First-principles data

## CaSc2Te3 (P-3m1)
HSE06 with spin-orbit coupling results
log₁₀(n_e/cm⁻³) at 300 K from HSE06: 20.96